crystal; symmetry; system; functional; remark; result
m-zirconium oxide; -; chlorine-aluminum pair (Cl_O–Al_Zr), lowest-energy structure taken separately for each charge; DD-r2SCAN; "the supercell may bias an open shell's anisotropy; unreliable, as a carrier is only weakly bound; not checked against measurements"; "slope of the formation energy with tensile biaxial strain in the (001) plane (charge -1, Fermi level at the valence band top) -5 meV/%; slope of the formation energy with tensile strain under uniaxial stress along [100] (charge -1, Fermi level at the valence band top) -81 meV/%"
polar orthorhombic hafnium dioxide; Pca21; hydrogen-titanium pair (H_i–Ti_Hf), lowest-energy structure taken separately for each charge; r²SCAN; "the supercell may bias an open shell's anisotropy; not checked against measurements"; "slope of the formation energy with tensile biaxial strain in the (001) plane (charge 0) 25 meV/%; slope of the formation energy with tensile strain under uniaxial stress along [100] (charge 0) 9 meV/%"
α-quartz silicon dioxide; P3221; nitrogen-gallium pair (N_O–Ga_Si), lowest-energy structure taken separately for each charge; r²SCAN; "the supercell may bias an open shell's anisotropy; depends on the cell's size; not checked against measurements"; "slope of the formation energy with tensile biaxial strain in the (001) plane (charge +1, Fermi level at the valence band top) -64 meV/%; slope of the formation energy with tensile strain under uniaxial stress along [100] (charge +1, Fermi level at the valence band top, minimum over orientations) -93 meV/%; slope of the formation energy with tensile strain under uniaxial stress along [100] (charge +1, Fermi level at the valence band top, maximum over orientations) 63 meV/%"
α-aluminium oxide; -; zirconium-zirconium pair (Zr_Al–Zr_Al), lowest-energy structure taken separately for each charge; HSE06; "the supercell may bias an open shell's anisotropy; not checked against measurements"; "slope of the formation energy with tensile biaxial strain in the (001) plane (charge +1, Fermi level at the valence band top) -577 meV/%; slope of the formation energy with tensile strain under uniaxial stress along [100] (charge +1, Fermi level at the valence band top) -202 meV/%"
magnesia; Fm-3m; boron-aluminum pair (B_Mg–Al_Mg), lowest-energy structure taken separately for each charge; r²SCAN; "the supercell may bias an open shell's anisotropy; not checked against measurements"; "slope of the formation energy with tensile biaxial strain in the (001) plane (charge +1, Fermi level at the valence band top, minimum over orientations) 24 meV/%; slope of the formation energy with tensile biaxial strain in the (001) plane (charge +1, Fermi level at the valence band top, maximum over orientations) 42 meV/%; slope of the formation energy with tensile strain under uniaxial stress along [110] (charge +1, Fermi level at the valence band top, minimum over orientations) -32 meV/%; slope of the formation energy with tensile strain under uniaxial stress along [110] (charge +1, Fermi level at the valence band top, maximum over orientations) 72 meV/%"
beta-gallia; -; silicon-iron pair (Si_Ga–Fe_Ga), lowest-energy structure taken separately for each charge; DD-r2SCAN; "the pair may not be bound; the supercell may bias an open shell's anisotropy; not checked against measurements"; "slope of the formation energy with tensile biaxial strain in the (001) plane (charge +2, Fermi level at the valence band top) 100 meV/%; slope of the formation energy with tensile strain under uniaxial stress along [100] (charge +2, Fermi level at the valence band top) 38 meV/%"
rutile germanium oxide; -; gallium-aluminum pair (Ga_Ge–Al_Ge), lowest-energy structure taken separately for each charge; HSEsol; "the supercell may bias an open shell's anisotropy; not checked against measurements"; "slope of the formation energy with tensile biaxial strain in the (001) plane (charge -1, Fermi level at the valence band top) -59 meV/%; slope of the formation energy with tensile strain under uniaxial stress along [100] (charge -1, Fermi level at the valence band top) -15 meV/%"
cassiterite (stannic oxide); -; gold-on-tin substitution, lowest-energy structure taken separately for each charge; HSE06; "the spin is unsure; the supercell may bias an open shell's anisotropy; not checked against measurements"; "slope of the formation energy with tensile biaxial strain in the (001) plane (charge -1, Fermi level at the valence band top) -70 meV/%; slope of the formation energy with tensile strain under uniaxial stress along [100] (charge -1, Fermi level at the valence band top) -15 meV/%"
ordered Hf0.5Zr0.5O2; Pc; tungsten-aluminum pair (W_Hf–Al_Zr), atomically ordered alloy, global-minimum geometry for each charge state q; HSE06; "the supercell may bias an open shell's anisotropy; not checked against measurements"; "slope of the formation energy with tensile biaxial strain in the (001) plane (charge -1, Fermi level at the valence band top) 95 meV/%; slope of the formation energy with tensile strain under uniaxial stress along [100] (charge -1, Fermi level at the valence band top) 18 meV/%"
cubic yttrium(III) oxide; -; zirconium-germanium pair (Zr_Y–Ge_Y), lowest-energy structure taken separately for each charge; HSE06; "the supercell may bias an open shell's anisotropy; not checked against measurements"; "slope of the formation energy with tensile biaxial strain in the (001) plane (charge -1, Fermi level at the valence band top, minimum over orientations) -74 meV/%; slope of the formation energy with tensile biaxial strain in the (001) plane (charge -1, Fermi level at the valence band top, maximum over orientations) 43 meV/%; slope of the formation energy with tensile strain under uniaxial stress along [110] (charge -1, Fermi level at the valence band top, minimum over orientations) -53 meV/%; slope of the formation energy with tensile strain under uniaxial stress along [110] (charge -1, Fermi level at the valence band top, maximum over orientations) 60 meV/%"
sinoite (disilicon dinitride oxide); -; vacancy-aluminum pair (V_N–Al_Si), lowest-energy structure taken separately for each charge; r²SCAN; "the supercell may bias an open shell's anisotropy; not checked against measurements"; "slope of the formation energy with tensile biaxial strain in the (001) plane (charge -1, Fermi level at the valence band top) -22 meV/%; slope of the formation energy with tensile strain under uniaxial stress along [100] (charge -1, Fermi level at the valence band top) -53 meV/%"